Within PET-MAD-S 1.6 (machine-learned potential), B2 RuAl (Pm-3m) (-2.4% uniaxial strain along [110]) is found to have a ΔE vs. the undeformed cell of 7.237 meV/atom and a uniaxial tensile stress (negative in compression) of -7.242 GPa.
Within MACE-MPA-0 (machine-learned potential), Cd7S5Se2 (R3m) (-1.5% biaxial strain in the (0001) plane) is found to have a ΔE vs. the undeformed cell of 3.132 meV/atom and an average in-plane normal stress (+ tensile, − compressive) of -1.243 GPa.
Within PET-MAD-S 1.6 (machine-learned potential), ReMoO<sub>6</sub> (P6/mmm) (+3% biaxial strain in (10-10), no Poisson relaxation) is found to have a ΔE vs. the undeformed cell of 35.33 meV/atom and an average in-plane normal stress (+ tensile, − compressive) of 12.15 GPa.
ordered Al<sub>0.5</sub>In<sub>0.5</sub>P<sub>0.5</sub>As<sub>0.5</sub> (R3m) (biaxial ε<sub>∥</sub> = -0.8%, (11-20) plane) was studied in LDA (remark: doubtful: it includes the strain energy of another functional's geometry), where its ΔE vs. the undeformed cell equals -5.422 meV/atom.
Within rigid-ion Morse (force field), rhombohedral barium titanate (R3m) (-3% [0001] uniaxial strain) (remark: doubtful) is found to have a ΔE vs. the undeformed cell of 11.59 meV/atom and a uniaxial tensile stress (negative in compression) of -9.692 GPa.
Within CHGNet 0.3.0 (machine-learned potential), ScPb2TaO6 (Pmm2) (-1% biaxial strain in the (001) plane) is found to have a ΔE vs. the undeformed cell of 2.040 meV/atom and an average in-plane normal stress (+ tensile, − compressive) of -2.350 GPa.
Within SevenNet-0 (machine-learned potential), a sheet of ZrSeTe (+1.5% in-plane biaxial strain) is found to have a ΔE vs. the undeformed cell of 2.440 meV/atom and an average in-plane stress (tensile positive) of 0.573 N/m.
ordered Sb<sub>2</sub>Se<sub>0.5</sub>Te<sub>2.5</sub> (R-3m) (-2.25% biaxial strain in (001), no Poisson relaxation) was studied in LDA, where its ΔE vs. the undeformed cell equals 11.37 meV/atom and its average in-plane normal stress (+ tensile, − compressive) equals -2.767 GPa.
Ru2CTe (Pmn21) (-1.6% biaxial strain in the (001) plane) was studied in PET-OMAD-S (machine-learned potential), where its ΔE vs. the undeformed cell equals 4.757 meV/atom and its average in-plane normal stress (+ tensile, − compressive) equals -2.814 GPa.
delta3-molybdenum mononitride (biaxial ε<sub>∥</sub> = +1%, (0001) plane) was studied in PET-OMat-S (machine-learned potential), where its ΔE vs. the undeformed cell equals 3.141 meV/atom and its average in-plane normal stress (+ tensile, − compressive) equals 4.997 GPa.
Within PET-OMat-S (machine-learned potential), RuPdGe<sub>2</sub> (Pmn2<sub>1</sub>) (biaxial ε<sub>∥</sub> = -0.75%, (100) plane) is found to have a ΔE vs. the undeformed cell of 1.285 meV/atom and an average in-plane normal stress (+ tensile, − compressive) of -1.713 GPa.
YLuTa2O8 (C2) (-2.4% biaxial strain in the (001) plane) was studied in MACE-MPA-0 (machine-learned potential), where its ΔE vs. the undeformed cell equals 11.11 meV/atom and its average in-plane normal stress (+ tensile, − compressive) equals -6.216 GPa.
A sheet of LiBr (+1.6% biaxial strain in its plane) was studied in PET-OMat-S (machine-learned potential), where its ΔE vs. the undeformed cell equals 1.868 meV/atom and its average in-plane stress (tensile positive) equals 0.452 N/m.
ordered In<sub>0.5</sub>Ga<sub>0.5</sub>Sb (P3m1) (-2% [1-100] uniaxial strain) was studied in PBE, where its ΔE vs. the undeformed cell equals 2.472 meV/atom and its uniaxial tensile stress (negative in compression) equals -1.176 GPa.
Within PET-OMat-S (machine-learned potential), hcp Au (P63/mmc) (+1.6% biaxial strain in the (11-20) plane) is found to have a ΔE vs. the undeformed cell of 1.886 meV/atom and an average in-plane normal stress (+ tensile, − compressive) of 1.226 GPa.
ordered W<sub>0.5</sub>Mo<sub>0.5</sub>Co<sub>3</sub> (P-6m2) (-1% [11-20] uniaxial strain) was studied in MACE-MPA-0 (machine-learned potential), where its ΔE vs. the undeformed cell equals 1.431 meV/atom and its uniaxial tensile stress (negative in compression) equals -4.003 GPa.
Within r2SCAN, zinc-blende GeC (F-43m) (+2.4% uniaxial strain along [111]) is found to have a ΔE vs. the undeformed cell of 9.293 meV/atom and a uniaxial tensile stress (negative in compression) of 10.24 GPa.
Within PBE, YScInN<sub>3</sub> (P-3m1) (biaxial ε<sub>∥</sub> = +3%, (0001) plane) (remark: doubtful) is found to have a ΔE vs. the undeformed cell of 26.03 meV/atom.
Mn<sub>3</sub>Ir<sub>2</sub>Al<sub>3</sub> (P-6m2) (-2% [0001] uniaxial strain) was studied in SevenNet-0 (machine-learned potential), where its ΔE vs. the undeformed cell equals 3.901 meV/atom and its uniaxial tensile stress (negative in compression) equals -4.023 GPa.
ordered Ba<sub>0.5</sub>Sr<sub>0.5</sub>TiO<sub>3</sub> (Fm-3m) (+1.5% biaxial strain in (001), no Poisson relaxation) was studied in r2SCAN, where its ΔE vs. the undeformed cell equals 6.800 meV/atom and its average in-plane normal stress (+ tensile, − compressive) equals 6.059 GPa.
Within PBE, zincblende Si<sub>0.5</sub>Ge<sub>0.5</sub> (biaxial ε<sub>∥</sub> = +1.6%, (110) plane) is found to have a ΔE vs. the undeformed cell of 5.942 meV/atom and an average in-plane normal stress (+ tensile, − compressive) of 2.647 GPa.
Within PBE, ordered In<sub>1.5</sub>Al<sub>0.5</sub>O<sub>3</sub> (R3) (biaxial ε<sub>∥</sub> = -1.2%, (10-10) plane) is found to have a ΔE vs. the undeformed cell of 3.088 meV/atom and an average in-plane normal stress (+ tensile, − compressive) of -3.223 GPa.
Within MACE-MPA-0+D3(BJ) (machine-learned potential), ordered W<sub>0.75</sub>Mo<sub>0.25</sub>Se<sub>2</sub> (Imm2) (+1.6% biaxial strain in (010), no Poisson relaxation) is found to have a ΔE vs. the undeformed cell of 7.417 meV/atom and an average in-plane normal stress (+ tensile, − compressive) of 3.486 GPa.
hexagonal lanthanum oxide (+1.5% biaxial strain in (10-10), no Poisson relaxation) was studied in PET-OMat-S (machine-learned potential), where its ΔE vs. the undeformed cell equals 5.389 meV/atom and its average in-plane normal stress (+ tensile, − compressive) equals 3.347 GPa.